an N vacancy near the interface of Al2O3 on GaN(0001), 4.1 Å into the GaN from interface 1, the Ga face, (0001), of GaN against Al2O3, at a site bonded to 4 Ga
functional: TASK
remark: one site in one model; a metastable level in HSE06; the same calculation in HSE06 missed its lab check
+3/+2 CTL relative to the GaN VBM: 0.03 eV

gallium dangling bond back-bonded to three nitrogen atoms near the interface of SiO2 on polar GaN faces, 0.7 Å into the GaN from interface 1, the Ga face, (0001), of GaN against SiO2
functional: TASK
remark: one site in one model; one charge is only metastable; the same calculation in HSE06 failed its lab check on Si and SiC
0/-1 CTL relative to the GaN VBM: 3.53 eV

near-interface H_i at the GaN(0001)/pseudomorphic Al0.25Ga0.75N interface, 5.3 Å into the GaN from interface 1, the Ga face, (0001), of GaN against Al0.25Ga0.75N, bonded to 1 N at charge +1, bonded to 3 Ga at charge -1
functional: r2SCAN
remark: one site in one model; a metastable level in HSE06; the same calculation in HSE06 missed its lab check
0/-1 CTL relative to the GaN VBM: 1.49 eV